Computed values

reaction Ru(acac)2(CO)2(g) + chd(g) → Ru(s) + cyclo[CH2CH2CH2CH2CHCH](g) + 3 C2H4(g) + 6 CO(g), acac: acetylacetonate, chd: 1,3-cyclohexadiene; CCSD(T) with measured sublimation enthalpies; heat of reaction at 298 K (ΔH) 4.71 eV
Mo(C6H6)2(g) + 6 H2(g) → Mo(s) + 6 C2H4(g); CCSD(T) with measured sublimation enthalpies; heat of reaction at 298 K (ΔH) -0.24 eV